First-principles data

## Cu5In(10-10) [P-62m]
r2SCAN results
work function φ: 4.55 eV

## CaAg10Al2 [Immm], (110) surface
r2SCAN results
work function φ: 4.13 eV

## vanadium dioxide(6 0 -1) [C2]
r2SCAN results
work function φ: 4.99 eV
experiment: VO2 (P21/c): work function 4.81 eV

## AcIr3Zn2(21-32) [P6/mmm]
r2SCAN results
work function φ: 3.97 eV

## Y2Mo3Si4(3 0 -2) [P21/c]
r2SCAN results
work function φ: 3.71 eV

## Ni4GeSi3 [P21/m], (012) surface, no spin
r2SCAN results
work function φ: 4.77 eV

## MoCr3(1 1 0) [Cmcm]
r2SCAN results
work function φ: 4.02 eV

## SrIr4B4(1 1 0) [P42/n]
r2SCAN results
work function φ: 2.59 eV

## Fe7Ni5(0 1 0) [Cmmm]
r2SCAN results
work function φ: 4.42 eV

## YTa2N4 [Cmcm], (130) surface
r2SCAN results
work function φ: 2.41 eV

## ZrPd2 [I4/mmm], (110) surface
r2SCAN+rVV10 results
work function φ: 4.16 eV

## WC-type tungsten mononitride(0001)
r2SCAN results
work function φ: 5.97 eV
experiment: WN (phase not stated): work function 5 eV (capacitor top electrode material)

## In4GeSe4(1 1 1) [Pa-3]
r2SCAN results
work function φ: 5.46 eV

## Th5Rh2(2 0 -1) [C2/c]
r2SCAN results
work function φ: 3.29 eV

## ZrRhCu2(1 1 1) [I4/mmm]
r2SCAN+rVV10 results
work function φ: 4.32 eV

## Ba2Pd2Sn(1 0 0) [Fdd2]
r2SCAN results
work function φ: 2.75 eV

## Hf3InO(0 1 0) [Cmcm]
r2SCAN results
work function φ: 3.74 eV

## CoRu3 [P63/mmc], (0001) surface, no spin
LDA results
work function φ: 5.43 eV

## NdNiSi2(1 0 0) [Cmcm], spin-paired calculation
r2SCAN results
work function φ: 3.94 eV

## Lu5In3(10-12) [P63/mcm]
r2SCAN results
work function φ: 3.81 eV

## BaMg5Au3(1 3 0) [Cmcm]
r2SCAN results
work function φ: 3.29 eV

## B2 OsAl(1 1 1)
r2SCAN results
work function φ: 4.91 eV

## zinc-blende iron mononitride(1 1 0), spin-paired calculation
PBEsol results
work function φ: 5.11 eV

## Ta3Te2(0 0 1) [I4/mmm]
r2SCAN+D4 results
work function φ: 3.71 eV

## Sc4SiN3(10-10) [P63/mmc]
r2SCAN results
work function φ: 2.76 eV

## B1 indium(III) arsenide(1 1 0)
r2SCAN results
work function φ: 4.51 eV
experiment: InAs (F-43m): work function 4.9 eV (single crystal, (110) face, cleaved facet)

## bcc chromium metal(4 1 1)
r2SCAN results
work function φ: 3.69 eV
experiment: Cr (Im-3m): work function 4.38 eV (photoelectric)

## GdPd(1 1 2) [Cmcm]
r2SCAN results
work function φ: 3.24 eV

## C14 MgCo2(0001) [P63/mmc]
r2SCAN results
work function φ: 3.39 eV

## C16 Zr2Ni(3 3 2), spin-paired calculation
r2SCAN results
work function φ: 3.82 eV

## Tb2Al(1 0 2) [Pnma]
r2SCAN results
work function φ: 2.81 eV

## D019 Fe3Ga(11-20) [P63/mmc]
r2SCAN results
work function φ: 4.17 eV